{"formula": "5-atom W cluster on the Ta(110) surface", "case": "unreacted with the surface", "xc": "DFT-PBEsol", "remark": "the same calculation in r2SCAN+rVV10 missed its lab check", "energy of the heaped or upright form less the flat-lying form [eV]": 1.43}
{"formula": "reaction Rh(MeCp)* + O* → Rh(cyclo[C(CH2)CHCHCHCH])* + OH* on Rh(211)", "xc": "r2SCAN+rVV10//rev-vdW-DF2", "remark": "the same calculation in rev-vdW-DF2 missed its lab check; the slab's lower magnetic state isn't used", "barrier height from the separately adsorbed reactants [eV]": 1.38}
{"formula": "In-Ga-Zn oxide (amorphous, 1:3:2 metal atomic ratio)", "case": "In atom (neighbours O at 2.18, 2.24 and 2.29 Å; H at 1.86 Å; nearest metal Zn at 2.68 Å; 1.86 Å from the defect) at an O vacancy holding one H (charge -1; as H on metal; the missing O was bonded to 2 In, 1 Ga and 1 Zn; nearest metals In at 2.0 Å, In at 2.2 Å, Ga at 2.2 Å, Zn at 2.3 Å and Ga at 3.5 Å)", "xc": "LAK on r2SCAN geometries", "remark": "such values missed their lab check, which had only other elements; a learned potential made the glass; metals trap two of the electrons, and in HSE06 such forms are almost never as stable as charge +1", "¹¹⁵In quadrupole coupling C_Q (eQV_zz/h) [MHz]": 197, "EFG asymmetry parameter η": 0.77}
{"formula": "otherwise hydrogen-terminated Si(110) surface", "case": "band of the Si-C stretch of CH3 bonded to Si (mixed with the wag of SiH2 bonded to C and Si; one mode per cell) at the reacting site after the step SiH3CH3(g) → SiH2CH3* + H* (at two bonded surface atoms (bare Si and bare Si)), 1.3 nm² cell", "xc": "rev-vdW-DF2", "remark": "not checked against measurements; the product may have lower forms", "surface-normal component of the infrared intensity per cell [km/mol]": 24}
{"formula": "bare amorphous Al₂O₃ substrate", "case": "surface Al atom (bonded to 3 O, and to O of the adsorbate; 0.6 Å below the adsorbate-free surface's top heavy atom) beside reacted H2O (split into OH (on Al) and H (on O)), coverage 0.90 per nm²", "xc": "PBEsol ΔSCF on r2SCAN+rVV10 geometries", "remark": "one small patch, and a learned potential made the glass; its calibration, in a metal, may not carry over; other products may be lower", "Al 2p3/2 binding energy (referenced to the vacuum level of the adsorbate-free surface, calibrated to one measured line) [eV]": 79.99}
{"formula": "H* + TaI₂* → HI* + TaI* on Si-terminated TaSi₂(101̄2)", "xc": "harmonic transition-state theory on rev-vdW-DF2", "remark": "this method missed its lab check on barriers", "common logarithm of the rate constant of the back reaction in s⁻¹ per site, at 300 °C and unit coverages": 12.0}
{"formula": "clean GaAs (110)", "case": "reaction SiH4(g) → SiH3* + H* (dissociative adsorption; SiH3 goes to the As atom and H to the Ga atom) at two bonded surface atoms (bare Ga and bare As), 1.35 nm² cell", "xc": "transition-state theory on HSE06-D3(BJ)//r2SCAN+rVV10", "remark": "r2SCAN+rVV10 missed its lab check on barriers; a lower path may exist", "log10 r (r in s⁻¹ per free site), from the gas phase at 1 Torr and 400 °C": -2.6, "log10 r (r in s⁻¹ per free site), from the gas phase at 1 Torr and 550 °C": -1.5, "log10 r (r in s⁻¹ per free site), from the gas phase at 1 Torr and 700 °C": -0.7, "log10(k/s⁻¹) from the adsorbed state at 400 °C": 3.4, "log10(k/s⁻¹) from the adsorbed state at 550 °C": 5.0, "log10(k/s⁻¹) from the adsorbed state at 700 °C": 6.1}
{"formula": "bond scission in adsorbed SiHF₃ yielding SiF₃* + H* on the Si/Ti-terminated (131) plane of the C54 polymorph of TiSi₂ (Miller indices for a < b < c)", "xc": "harmonic transition-state theory on r2SCAN+rVV10//rev-vdW-DF2", "remark": "the same calculation in rev-vdW-DF2 missed its lab check on barriers; no saddle, as the path falls straight to the products", "200 °C forward rate constant, log10(k/s⁻¹)": 12.5, "300 °C forward rate constant, log10(k/s⁻¹)": 12.5, "400 °C forward rate constant, log10(k/s⁻¹)": 12.5, "common logarithm of the rate constant of the back reaction in s⁻¹ per site, at 300 °C and unit coverages": 10.0, "log10 of the probability of reaction per surface impingement from the gas at 300 °C": 0.0}
{"formula": "Al(100) + 18.9 Cl/nm² (adsorbed on the bare surface)", "case": "1.27 nm² cell", "xc": "r2SCAN+rVV10", "remark": "a rebuilt layer, which a real surface needn't reach; this method missed its lab check on level shifts", "electron work function [eV]": 5.47, "modification-induced work function change, ΔΦ [eV]": 1.05}
{"formula": "surface reaction AlClI₃_ads → AlI₃_ads + Cl_ads on RhAl(110), Al/Rh termination", "xc": "harmonic transition-state theory on r2SCAN+rVV10//rev-vdW-DF2", "remark": "the same calculation in rev-vdW-DF2 missed its lab check on barriers; only an estimate, as no saddle converged; further bonds break past the saddle", "200 °C forward rate constant, log10(k/s⁻¹)": 6.8, "300 °C forward rate constant, log10(k/s⁻¹)": 7.9, "400 °C forward rate constant, log10(k/s⁻¹)": 8.7, "common logarithm of the rate constant of the back reaction in s⁻¹ per site, at 300 °C and unit coverages": 4.2}
{"formula": "amorphous SiO2 with 4.1 OH per nm², carrying the product of O-H* + Ru(EtCp)(dmpd) → O-Ru(EtCp)* + Hdmpd", "case": "reaction Ru(EtCp)* + H2 → RuH* + EtCpH, 1.45 nm² cell", "xc": "rev-vdW-DF2//r2SCAN+rVV10", "remark": "not checked against measurements; a structure isn't fully relaxed; one patch of a glass that a learned potential made; the precursor's own reaction is doubtful; the reference surface isn't in its lowest form; the reference surface relaxed to a lower form; the slab has a lower form", "reaction energy from the separated reactants to the separated products [eV]": 3.80, "reaction energy for desorption of the gaseous product [eV]": 3.82}
{"formula": "two-terminal structure with fcc Ir(111) leads joined by a bcc Mo(110) film of 2 atomic layers", "case": "listed from the bottom up, matched at 15:14:15 surface cells, strained by up to 1.4%, each crystal's close-packed rows turned from the last one's by 11° then 11°, the two leads aligned", "xc": "r2SCAN + Landauer transport", "remark": "this method missed its lab check on sharp joins of pure metals; an idealized interface; a layer is distorted or partly rebuilt; a lower structure may exist", "area-specific resistance [fΩ m²]": 1.55, "R̄ [%]": 74.6, "Landauer conductance per unit cross-sectional area [×10¹⁵ S/m²]": 0.4798}